{"compound": "MgSbO2F", "space_group": "P21/m", "system": "+1% axial strain in the [001] direction", "method": "r2SCAN+rVV10", "maximum first-shell bond length around magnesium [Å]": 2.167, "avg. transverse strain εT [%]": -0.393}
{"compound": "MgNiO2", "space_group": "Pmmm", "system": "-3% axial strain in the [001] direction", "method": "HSE06 hybrid DFT", "maximum first-shell bond length around magnesium [Å]": 2.108, "avg. transverse strain εT [%]": 0.749}
{"compound": "MgGeP2O8", "space_group": "C2/m", "system": "-1% uniaxial strain along [001]", "method": "r2SCAN meta-GGA", "maximum first-shell bond length around magnesium [Å]": 2.198, "avg. transverse strain εT [%]": 0.106}